DFT results

Within DFT (LDA), Sn5Cu10Te13I2 [P1, triclinic] (far pair) (remark: doubtful: it includes the strain energy of another functional's geometry) is found to have a binding energy Eb of the defect pair (negative for attraction) of -0.067 eV. Within DFT-PBEsol, Zn12Hg3S3As2Se10 [Cm, monoclinic] (middle pair) (remark: doubtful: the reference from which the result counts may be unsound) is found to have a binding energy Eb of the defect pair (negative for attraction) of 0.148 eV. LuSr5O12 [Pm, monoclinic] (far pair) was studied in DFT-PBEsol (remark: doubtful: the cells may differ in a second way, such as a distortion that only some of them made, so their differences needn't come from the stated change), where its binding energy Eb of the defect pair (negative for attraction) equals -1.061 eV. Within DFT-PBEsol, Sr3V2AsO7 [Cm] (far pair) (remark: doubtful: the reference from which the result counts may be unsound) is found to have a binding energy Eb of the defect pair (negative for attraction) of -0.292 eV. Ti13La2Se12 [P1, triclinic] (middle pair) was studied in optPBE-vdW (remark: doubtful: it includes the strain energy of another functional's geometry), where its binding energy Eb of the defect pair (negative for attraction) equals -1.268 eV. Within PET-OMat-S (machine-learned potential), Ga6Zn3Au5Ag [P-62m, hexagonal] (close pair) is found to have a binding energy Eb of the defect pair (negative for attraction) of 0.043 eV. PdCu7Sr8 [Pmm2, orthorhombic] (middle pair) was studied in DFT-HSE06 (remark: doubtful: it includes the strain energy of another functional's geometry), where its binding energy Eb of the defect pair (negative for attraction) equals 0.096 eV. CrNi12Ge5 [P-62m, hexagonal] (far pair) was studied in DFT-HSE06 (remark: doubtful: it includes the strain energy of another functional's geometry), where its binding energy Eb of the defect pair (negative for attraction) equals 1.214 eV. Ga8PGeAs5Sb [P1, triclinic] (middle pair) was studied in DFT-HSE06 (remark: doubtful: it includes the strain energy of another functional's geometry), where its binding energy Eb of the defect pair (negative for attraction) equals -0.049 eV. Within DFT-PBEsol, Al2Sc6PO11 [P1, triclinic] (close pair) is found to have a binding energy Eb of the defect pair (negative for attraction) of -3.503 eV. Within r²SCAN+SOC, Rh8ReNb7 [I4/mmm, tetragonal] (middle pair) (remark: doubtful: it includes the strain energy of another functional's geometry) is found to have a binding energy Eb of the defect pair (negative for attraction) of 0.255 eV. Within PET-OMat-S+D3(BJ) (machine-learned potential), AgZn8Se9 [Cm, monoclinic] (middle pair) is found to have a binding energy Eb of the defect pair (negative for attraction) of 0.551 eV. Within PET-OMat-S (machine-learned potential), Al4IrCo7Ta4 [Immm, orthorhombic] (close pair) is found to have a binding energy Eb of the defect pair (negative for attraction) of 0.002 eV. Sn6Ge14As [P1, triclinic] (far pair) was studied in GFN1-xTB (tight binding), where its binding energy Eb of the defect pair (negative for attraction) equals 0.141 eV. Within mBEEF, SnAl5W2Hf4 [Cm, monoclinic] (close pair) (remark: doubtful: it includes the strain energy of another functional's geometry) is found to have a binding energy Eb of the defect pair (negative for attraction) of 0.210 eV. Within DFT (LDA), AlGa7SiAs7 [P1, triclinic] (far pair) (remark: doubtful: it includes the strain energy of another functional's geometry) is found to have a binding energy Eb of the defect pair (negative for attraction) of 0.183 eV. Within r²SCAN+SOC, Al6Zr5Hf [Imm2, orthorhombic] (close pair) (remark: doubtful: it includes the strain energy of another functional's geometry) is found to have a binding energy Eb of the defect pair (negative for attraction) of 0.003 eV. MoGe5N8 [Pmna] (far pair) was studied in MS0 (remark: doubtful: it includes the strain energy of another functional's geometry), where its binding energy Eb of the defect pair (negative for attraction) equals -0.213 eV. Y8SbB18 [C2/m, monoclinic] (close pair) was studied in r²SCAN+SOC (remark: doubtful: it includes the strain energy of another functional's geometry), where its binding energy Eb of the defect pair (negative for attraction) equals 0.018 eV. Within DFT-HSE06, La6Ag6BiSb5 [P-62m] (close pair) (remark: doubtful: it includes the strain energy of another functional's geometry) is found to have a binding energy Eb of the defect pair (negative for attraction) of -0.013 eV. Zr4Ti7VMo4 [C2/m] (far pair) was studied in r²SCAN+D3(BJ)-ATM+SOC (remark: doubtful: it includes the strain energy of another functional's geometry), where its binding energy Eb of the defect pair (negative for attraction) equals -0.037 eV. Within MS1, Ga8As5SeSb2 [C2, monoclinic] (far pair) (remark: doubtful: it includes the strain energy of another functional's geometry) is found to have a binding energy Eb of the defect pair (negative for attraction) of 0.087 eV. Within DFT-PBEsol, Nb2Ag5ZnS8 [C222, orthorhombic] (far pair) is found to have a binding energy Eb of the defect pair (negative for attraction) of 0.009 eV. WAl7Co8 [I4/mmm, tetragonal] (close pair) was studied in CHGNet 0.3.0 (machine-learned potential), where its binding energy Eb of the defect pair (negative for attraction) equals 0.012 eV.